HSE06@PBE run on GeSiO4 (C2221), (110) surface, 10.2 Å film finished: theoretical Eg^dir = 5.920 eV
DFT-PBE run on Ge7Si3 (Cm), neutral Ge vacancy (site 1 of 7), 30-atom cell finished: theoretical gap between the highest occupied and lowest unoccupied levels = 0.000 eV
PET-OMat-S+D3(BJ) (machine-learned potential) run on cubic In4Sb3As (P-43m) finished: E_f = -0.05 eV per atom
MACE-MPA-0 (machine-learned potential) run on rhombohedral LaAlO3 finished: E_f = -3.47 eV per atom [observed: formation enthalpy = -1801.6 kJ/mol, or -3.7345 eV/atom (perovskite, 298 K)]
DFT (r2SCAN) run on tetragonal rutile VO2, (001) face, 5.7 Å film finished: electronic density of states near the Fermi level (within about 0.2 eV) = 0.392 states/eV per atom, spin polarisation in the vicinity of the Fermi level = 100 %, largest on-site spin moment = 1.165 μ_B
DFT-PBEsol run on alpha-Bi2Pd (C2/m), (110) face, 8.2 Å film finished: E_vac − EF = 4.10 eV
PBE+D3(BJ) run on trigonal NbWS2Se2 (P3m1), neutral vacancy on the tungsten sublattice, 24-atom cell finished: average outward relaxation of the first-neighbor shell around the defect = 0.015 Å, maximum change in position of a host atom = 0.113 Å
DFT (LDA) run on CuAu-type NiPt, (110) face, 7.6 Å film finished: electronic density of states near the Fermi level (within about 0.2 eV) = 1.826 states/eV per atom, spin polarisation in the vicinity of the Fermi level = -29.95 %, largest on-site spin moment = 0.569 μ_B
DFT-PBE run on Zr3NbC4 (R-3m), (11-20) surface, 8.2 Å film finished: E_vac − EF = 3.41 eV
LDA+U run on VF2 (P42/mnm), (001) surface, 4.9 Å film finished: largest on-site spin moment = 2.650 μ_B
TPSS run on rhombohedral Y4Ti3SnO14 (R-3m) finished: mean atomic volume = 12.1 A^3/atom
DFT-PBEsol run on GeSi2N4 (P21/m), (010) surface, 7.4 Å film finished: CBM depth below vacuum = 4.89 eV